Calculated properties

tetragonal MgCu$_{6}$Si$_{2}$ (space group P4/mmm)
functional: r2SCAN
remark: metallic, and in good metals electrons carry most of the heat
bulk over shear modulus: 4.42
longitudinal sound speed: 5.08 km/s
transverse sound speed: 2.12 km/s
mean sound speed: 2.40 km/s
Debye temperature: 300 K
minimum lattice thermal conductivity: 0.92 W/(m K)

tetragonal Ga$_{6}$Al (space group P4/nbm)
functional: r2SCAN
states at the Fermi level: 0.41 per eV per atom